PtNi2Si [I4/mcm] was studied in DFT (r2SCAN), where its mean Bader atomic volume of nickel equals 10.5 Å3, its mean Bader atomic volume of platinum equals 17.5 Å3 and its mean Bader atomic volume of silicon equals 9.3 Å3.
Within r2SCAN+rVV10, KAuPTe3 [C2/m] is found to have a mean Bader atomic volume of potassium of 23.6 Å3, a mean Bader atomic volume of gold of 34.1 Å3, a mean Bader atomic volume of phosphorus of 19.2 Å3 and a mean Bader atomic volume of tellurium of 39.7 Å3.
V3Ca5O12 [Pnma] was studied in r2SCAN+U, where its mean Bader atomic volume of calcium equals 12.2 Å3, its mean Bader atomic volume of vanadium equals 7.7 Å3 and its mean Bader atomic volume of oxygen equals 16.3 Å3.
Within r2SCAN+rVV10, HgNa2Te2 [Ibam] is found to have a mean Bader atomic volume of sodium of 10.7 Å3, a mean Bader atomic volume of mercury of 26.8 Å3 and a mean Bader atomic volume of tellurium of 52.1 Å3.
Within DFT (r2SCAN), Ga2Al2Sn [I4/mmm] is found to have a mean Bader atomic volume of gallium of 24.3 Å3, a mean Bader atomic volume of aluminum of 12.3 Å3 and a mean Bader atomic volume of tin of 26.1 Å3.
Y2PbI2 [R-3m] was studied in r2SCAN+rVV10, where its mean Bader atomic volume of lead equals 43.8 Å3, its mean Bader atomic volume of yttrium equals 17.2 Å3 and its mean Bader atomic volume of iodine equals 49.1 Å3.
K2CaCeF8 [I-4m2] was studied in DFT (r2SCAN), where its mean Bader atomic volume of potassium equals 17.4 Å3, its mean Bader atomic volume of calcium equals 12.2 Å3, its mean Bader atomic volume of cerium equals 15.1 Å3 and its mean Bader atomic volume of fluorine equals 15.1 Å3.
CrNiO4 [C2/m] was studied in r2SCAN+U, where its mean Bader atomic volume of nickel equals 8.7 Å3, its mean Bader atomic volume of chromium equals 7.2 Å3 and its mean Bader atomic volume of oxygen equals 13.8 Å3.
Within r2SCAN+U, PuRhSc2O8 [Cmmm] is found to have a mean Bader atomic volume of scandium of 8.4 Å3, a mean Bader atomic volume of rhodium of 10.9 Å3, a mean Bader atomic volume of plutonium of 14.2 Å3 and a mean Bader atomic volume of oxygen of 13.1 Å3.
Within r2SCAN+rVV10, Tl2O [R-3m] is found to have a mean Bader atomic volume of thallium of 27.4 Å3 and a mean Bader atomic volume of oxygen of 13.0 Å3.
Within DFT (r2SCAN), InCuPt2 [P4/mmm] is found to have a mean Bader atomic volume of platinum of 18.6 Å3, a mean Bader atomic volume of copper of 11.2 Å3 and a mean Bader atomic volume of indium of 13.3 Å3.
Within r2SCAN+U+rVV10, Mn2CdRb3Cl9 [P-3m1] is found to have a mean Bader atomic volume of rubidium of 28.2 Å3, a mean Bader atomic volume of cadmium of 15.1 Å3, a mean Bader atomic volume of manganese of 10.9 Å3 and a mean Bader atomic volume of chlorine of 30.2 Å3.
Within DFT (r2SCAN), SnIn5Sr6 [Cmmm] is found to have a mean Bader atomic volume of strontium of 21.8 Å3, a mean Bader atomic volume of indium of 44.0 Å3 and a mean Bader atomic volume of tin of 48.9 Å3.
EuK2Si4O10 [P-1] was studied in DFT (r2SCAN), where its mean Bader atomic volume of potassium equals 21.1 Å3, its mean Bader atomic volume of europium equals 21.6 Å3, its mean Bader atomic volume of silicon equals 2.8 Å3 and its mean Bader atomic volume of oxygen equals 18.8 Å3.
Within DFT (r2SCAN), GaZnRuCo [I-4m2] is found to have a mean Bader atomic volume of cobalt of 11.8 Å3, a mean Bader atomic volume of ruthenium of 17.0 Å3, a mean Bader atomic volume of zinc of 11.1 Å3 and a mean Bader atomic volume of gallium of 12.1 Å3.
In2GeTe [I-42d] was studied in r2SCAN+rVV10, where its mean Bader atomic volume of indium equals 26.8 Å3, its mean Bader atomic volume of germanium equals 30.6 Å3 and its mean Bader atomic volume of tellurium equals 44.5 Å3.